Simulation summary

[transition-state theory on r2SCAN+rVV10] hydrogen-terminated silicon (110) with one Si-H bond per top-layer atom, etch step (*Si)(*SiH)SiF2 + H2O(g) → (*SiH)SiF2(OH) + *SiH (H2O breaking the Si-Si back bond; once the site has reacted with 1 HF), in-plane cell area of 1.25 nm² (remark: this method missed its lab check on barriers; a higher saddle may lie on the way): log₁₀[r(1 Torr, 25 °C)/s⁻¹] for reaction from the gas phase (r per free site) = -8.7, log₁₀[r(1 Torr, 250 °C)/s⁻¹] for reaction from the gas phase (r per free site) = -4.1, log₁₀[r(1 Torr, 600 °C)/s⁻¹] for reaction from the gas phase (r per free site) = -1.6, decadic logarithm of the barrier-crossing rate constant in s⁻¹ from the adsorbed state at 25 °C = -3.2, decadic logarithm of the barrier-crossing rate constant in s⁻¹ from the adsorbed state at 250 °C = 2.7
[transition-state theory on HSE06-D3(BJ)//r2SCAN+rVV10 with a CCSD(T) cluster correction] amorphous SiO₂ slab terminated with OH at an areal density of 4.1 nm⁻², etch step (*O)3Si(OH) + HCOOH(g) → (*O)2Si(OCHO)(OH) + *OH (HCOOH breaking the Si-O back bond), at the Si atom initially coordinated to four O atoms at 1.59, 1.62, 1.64 and 1.65 Å, breaking the 1.62 Å bond, 1.45 nm² supercell (remark: r2SCAN+rVV10 missed its lab check on barriers; one patch of a glass that a learned potential made; one site of one small amorphous model; the saddle may be that of another motion; the surface is metastable, as it has a lower form): log₁₀[r(1 Torr, 250 °C)/s⁻¹] for reaction from the gas phase (r per free site) = -5.0, log₁₀[r(1 Torr, 600 °C)/s⁻¹] for reaction from the gas phase (r per free site) = -2.5, decadic logarithm of the barrier-crossing rate constant in s⁻¹ from the adsorbed state at 25 °C = -12.2, decadic logarithm of the barrier-crossing rate constant in s⁻¹ from the adsorbed state at 250 °C = -1.7, decadic logarithm of the barrier-crossing rate constant in s⁻¹ from the adsorbed state at 600 °C = 4.0